Calculated properties

MgCdSn2SbAs3 in Cm by DFT-r2SCAN → DOS within ~0.2 eV of EF 0.046 states/eV per atom